Calculated properties

According to r²SCAN+rVV10 with HSE06 band edges, I4/mcm Ni2B(211) on Cmcm NaAlF4(010) (remark: this method failed a lab check: a barrier's change between two metals on one substrate) has an electron injection barrier of 3.88 eV and a hole injection barrier of 5.41 eV.